Si at the coincidence interface of Cu(111) with Ti(0001), one solute atom per 0.66 nm², matched at 4:3 surface cells, rotated by 30°, Ti strained by -0.6% and -0.6% | r2SCAN meta-GGA (remark: not checked against measurements; an idealized interface, with no sites tried inside the Ti; the conductor would break within itself first) | E(solute on Ti fracture surface) − E(substitutional solute in bulk Cu): 0.04 eV
fcc Cu Σ9 (114)[1$\bar{1}$0] symmetrical tilt grain boundary with Zn impurity, one solute atom per 1.08 nm² | r2SCAN meta-GGA (remark: not checked against measurements) | E$_{seg}$^FS (substitutional site in bulk Cu → as-cleaved surface site, negative = bound): -0.22 eV